DFT results

Sr4S3 in R-3m, (10-11) surface, 7.3 Å film
functional: PET-MAD-S 1.6 (machine-learned potential)
specific surface energy: 0.88 J m⁻²

Cu2SiSe3 in Cmc2_1, No. 36, (100) facet, 17.2 Å film
functional: r²SCAN
specific surface energy: 0.22 J m⁻²

FePt2 in I4_1/amd, No. 141, (001) facet, 17.2 Å film
functional: PET-OMat-S (machine-learned potential)
specific surface energy: 2.27 J m⁻²

CdPbAsP in Cc, No. 9, (010) facet, 4.3 Å film
functional: r²SCAN
specific surface energy: 0.46 J m⁻²

KVCl6 in F-43m, No. 216, (110) facet, 6.8 Å film
functional: PBEsol
specific surface energy: 0.04 J m⁻²

Mn2FeCo in I4/mmm, No. 139, (100) facet, 3.4 Å film
functional: MACE-MPA-0 (machine-learned potential)
specific surface energy: 2.21 J m⁻²

Ti2Pd3 in Cmcm, No. 63, (100) facet, 7.0 Å film
functional: MEAM (force field)
remark: doubtful
specific surface energy: 2.02 J m⁻²

Zr3NO in R-3, No. 148, (0001) facet, 20.8 Å film
functional: SOGGA
remark: doubtful: it includes the strain energy of another functional's geometry
specific surface energy: 1.86 J m⁻²